Calculated properties

r²SCAN+rVV10 run on Cs2NiSe4 (C2/m) finished: density = 4.76 g/cm³, energy above competing phases = 12 meV/atom, cohesive energy = 3.29 eV/atom